Task: estimate the HSE06 on r2SCAN geometries result for a Ga atom (bonded to 4 O; 3.16 Å from the defect) at an O vacancy (charge +2; the missing O was bonded to 1 In and 2 Ga; nearest metals Ga at 1.9 Å, Ga at 2.2 Å, In at 2.7 Å, Ga at 3.2 Å and Zn at 3.5 Å) in amorphous InGaZnO4 with a low mass density of 5.24 g cm⁻³ (remark: such values missed their lab check; a learned potential made the glass).
Answer: quadrupole coupling C_Q of ⁷¹Ga 13.1 MHz